{"formula": "OH-terminated α-cristobalite SiO2(101) bearing 4.9 single Si–OH groups per square nanometer", "case": "O atom (in C4H11O2Si; bonded to H and Si; accepting an H bond from O, donating an H bond to O) of the adsorbed product of the step O-Si(nPr)(OMe)2* + H2O → O-Si(nPr)(OH)(OMe)* + MeOH (earlier: Si(nPr)(OMe)3 binds at O-H and loses OMe as MeOH), surface concentration Γ = 0.61 nm⁻²", "xc": "PBEsol ΔSCF on r2SCAN+rVV10 geometries", "remark": "its lab check passed, but had no case like this; the product may have lower forms", "O 1s core-electron binding energy (CEBE) from the adsorbate-free substrate's vacuum level on a scale anchored to one measured line [eV]": 538.31, "O 1s chemical shift referenced to the substrate's own O 1s line [eV]": 0.37}
{"formula": "amorphous InGaZnO4 bearing 6.9 OH groups per square nanometer", "case": "surface O atom (bonded to H and In, and to Al of the adsorbate; donating an H bond to O; 0.1 Å above the adsorbate-free surface's top heavy atom) beside the adsorbed product of the step O-AlCl2* + H2O → O-AlCl(OH)* + HCl (earlier: AlCl3 monomer binds at O-H and loses Cl as HCl), surface concentration Γ = 0.86 nm⁻²", "xc": "r2SCAN+rVV10", "remark": "one small patch, and a learned potential made the glass; the surface is metastable, as it has a lower form; the product may have lower forms", "bond distance R(O–H) [Å]": 0.99, "bond distance R(O–In) [Å]": 2.16, "oxygen–aluminum bond distance to the adsorbate [Å]": 1.80, "H···O distance of the donated hydrogen bond [Å]": 1.77}